Computed values

GGA-PBEsol predicts that CuAl5 [Pmmn] (at 1.5 GPa) has a lattice constant a of 2.839 Å, a lattice constant b of 13.81 Å, a lattice constant c of 4.625 Å, a density of 3.634 g/cm³ and a mean distance to the nearest neighbour of 2.666 Å.
PBE+D3(BJ) gives NbSnPtS6 [#8] (-2.4% (010) biaxial strain) a lattice constant a of 12.30 Å, a lattice constant b of 3.551 Å, a lattice constant c of 8.184 Å, a density of 5.784 g/cm³, a mean distance to the nearest neighbour of 2.429 Å and a shortest distance from Nb to its first shell of neighbours of 2.339 Å.
GGA-PBEsol gives NbTeF2 [P4/mmm] (+1.2% biaxial strain in the (001) plane) a lattice constant a of 4.092 Å, a lattice constant c of 5.368 Å, a density of 4.775 g/cm³, a mean distance to the nearest neighbour of 2.206 Å, a shortest distance from Nb to its first shell of neighbours of 2.046 Å and a longest distance from Nb to its first shell of neighbours of 2.046 Å.
r²SCAN predicts that Cs2PbHgBr6 [#123] has a lattice constant a of 5.831 Å, a lattice constant c of 11.36 Å, a density of 4.957 g/cm³ and a mean distance to the nearest neighbour of 3.053 Å.